Calculated properties

rev-vdW-DF2 predicts that the reaction Ru(C2H5)Cp(CO)2* → Ru(CH3CH)Cp(CO)2* + H* on Ru(0001) precovered with 10.1 H per nm² (1.59 nm² cell) (remark: this method missed its lab check on clean surfaces' barriers; the search may have missed a lower arrangement of the layer; further bonds break past the saddle) has an activation barrier from the adsorbed reactant of 0.37 eV, an energy of the transition state relative to the gas-phase reactant of -2.09 eV and an energy of the transition state less that on the clean surface, both relative to the gas of 0.44 eV.

r2SCAN+rVV10//rev-vdW-DF2 predicts that N$_{2}$H$_{4}$(a) → NH$_{2}$NH(a) + H(a) on the Mo(110) surface with a preadsorbed oxygen density of 10.7 atoms/nm² (1.12 nm² cell) (remark: the same calculation in rev-vdW-DF2 missed its lab check on clean surfaces' barriers; the layer has a lower arrangement that the search missed; the barrier may be too high, as the path starts above the reactants' lowest state) has an activation barrier from the adsorbed reactant of 1.06 eV and an energy of the transition state less that on the clean surface, both relative to the gas of 0.23 eV.